SevenNet-0 (machine-learned potential) gives ordered SnHf0.5Zr0.5O3 in P4mm a volume of 14.8 Å³/atom.